{"compound": "hexagonal sodium antimonide", "space_group": "P6₃/mmc", "system": "under 4 GPa", "method": "DFT-r2SCAN", "computed direct gap Eg,dir [eV]": 1.421, "experimental value": "Na3Sb (α, P63/mmc) at ambient pressure: band gap = 1.1 eV"}